Ga6P2AsSb3 in P3m1, ε_[0001] = +1.2%, uniaxial
functional: r²SCAN
remark: without LO-TO splitting
top optical phonon: 348 cm-1

Nb2CuC in R-3m
functional: r²SCAN
remark: without LO-TO splitting
top optical phonon: 629 cm-1

Sn2AlTaO6 in R-3
functional: PBEsol
remark: without LO-TO splitting
top optical phonon: 818 cm-1

CdZn3Se2Te2 in Pm, -1.2% biaxial strain parallel to (010)
functional: PET-MAD-S 1.6 (machine-learned potential)
remark: without LO-TO splitting
top optical phonon: 214 cm-1

AgAl3As2Te2 in P-4m2, +0.8% biaxial strain parallel to (100)
functional: PBEsol
remark: without LO-TO splitting
top optical phonon: 366 cm-1

TiSiC2 in P3m1, at 6 GPa
functional: r²SCAN
remark: without LO-TO splitting
top optical phonon: 771 cm-1

ZrVSn in P4/nmm
functional: r²SCAN
remark: without LO-TO splitting
top optical phonon: 294 cm-1

HfTeH2 in Pmn21
functional: PBEsol
remark: without LO-TO splitting
top optical phonon: 1309 cm-1

CaNiRuSi2 in I-4m2, in the unit cell of CaPdRuSi2
functional: PBEsol
remark: without LO-TO splitting
top optical phonon: 375 cm-1

Mo2AlRh in I4/mmm
functional: HSE06
remark: without LO-TO splitting
top optical phonon: 336 cm-1

Zn6S2Se3Te in P3m1
functional: PBEsol
remark: without LO-TO splitting
top optical phonon: 328 cm-1

In3PAs2 in Pmm2
functional: PET-OMat-S+D3(BJ) (machine-learned potential)
remark: without LO-TO splitting
top optical phonon: 315 cm-1

Ba2SrPbPt2O6 in Cm
functional: HSE06
remark: without LO-TO splitting
top optical phonon: 604 cm-1

ZnSeF in C2, +1.6% biaxial strain parallel to (001)
functional: MACE-MPA-0+D3(BJ) (machine-learned potential)
remark: without LO-TO splitting
top optical phonon: 430 cm-1

Co2AlSi in Fm-3m, -0.8% biaxial strain parallel to (110)
functional: r²SCAN
remark: without LO-TO splitting
top optical phonon: 389 cm-1

BaZrN2O8 in P-3m1
functional: r²SCAN
remark: without LO-TO splitting
top optical phonon: 1098 cm-1

Sn4GeTe5 in R-3m
functional: PBEsol
remark: without LO-TO splitting
top optical phonon: 146 cm-1

GaAl2PAs2 in Immm
functional: PBEsol
remark: without LO-TO splitting
top optical phonon: 286 cm-1

Rb2Cu2TeSe in Amm2
functional: PBEsol
remark: without LO-TO splitting
top optical phonon: 322 cm-1

Y6C3Se2S in C2/m, +1% biaxial strain in the (001) plane
functional: PET-MAD-S 1.6 (machine-learned potential)
remark: without LO-TO splitting
top optical phonon: 454 cm-1

MgScNO in Pmma
functional: MACE-MPA-0 (machine-learned potential)
remark: without LO-TO splitting
top optical phonon: 532 cm-1

LaZnSi in P-6m2
functional: PBEsol
remark: without LO-TO splitting
top optical phonon: 326 cm-1

AuCuSi in F-43m
functional: SevenNet-l3i5 (machine-learned potential)
remark: without LO-TO splitting
top optical phonon: 260 cm-1

Cs2LiAlCl6 in Fm-3m, at 1 GPa
functional: r²SCAN
remark: without LO-TO splitting
top optical phonon: 337 cm-1